Calculated properties

Ti5TlSe8 (C2/m)
functional: DFT-LDA
density of states within about 0.4 eV of the Fermi energy: 0.649 states/eV per atom

Co6ZrGe3Si3 (P-6m2), pressure: 1.5 GPa
functional: MS2
density of states within about 0.4 eV of the Fermi energy: 0.469 states/eV per atom